ordered Hf$_{0.5}$Zr$_{0.5}$O$_2$ (Pc), Sc–Sc complex (Sc$_{Hf}$–Sc$_{Hf}$), polar orthorhombic phase, Hf and Zr in alternate (001) planes, charge -1, spin 1/2, about C1 symmetry, nucleus: Zr with 7 O at 2.04 to 2.25 Å, 2.25 Å from the atom with the most spin by hybrid DFT (HSE06) (remark: this charge is never the stable one; the isotropic part is numerically unsure by about 3 MHz; the isotropic part lacks core polarization) -> principal ⁹¹Zr hyperfine value (smallest in size) 9.26 MHz, principal ⁹¹Zr hyperfine value (middle in size) 9.39 MHz, principal ⁹¹Zr hyperfine value (largest in size) 10.1 MHz
monoclinic ZrO$_2$ (P2$_1$/c), Cl–H complex (Cl$_{O}$–H$_{i}$), charge +1, spin 1/2, on the O site with 3 Zr at a mean 2.09 Å, about C1 symmetry, nucleus: Zr with 6 O at 2.11 to 2.27 Å and 1 Cl at 2.44 Å, with the most spin by hybrid DFT (HSE06) (remark: hardly checked against measurements for such a metal; this charge is never the stable one; much of the isotropic part may be the PAW potential's error; the isotropic part is numerically unsure by about 3 MHz; the orbital term is left out, and may be large; the isotropic part lacks core polarization) -> principal ⁹¹Zr hyperfine value (smallest in size) 61.0 MHz, principal ⁹¹Zr hyperfine value (middle in size) 80.0 MHz, principal ⁹¹Zr hyperfine value (largest in size) 109 MHz
wurtzite AlN, Zr–vacancy complex (Zr$_{Al}$–V$_{N}$), charge -1, spin 1/2, about Cs symmetry, nucleus: Zr with 4 N at 2.12 to 2.86 Å, part of the defect and with the most spin by hybrid DFT (HSE06) (remark: hardly checked against measurements for such a metal; much of the isotropic part may be the PAW potential's error; the isotropic part is numerically unsure by about 3 MHz; the orbital term is left out, and may be large; the isotropic part lacks core polarization) -> principal ⁹¹Zr hyperfine value (smallest in size) 7.25 MHz, principal ⁹¹Zr hyperfine value (middle in size) 29.2 MHz, principal ⁹¹Zr hyperfine value (largest in size) -72.9 MHz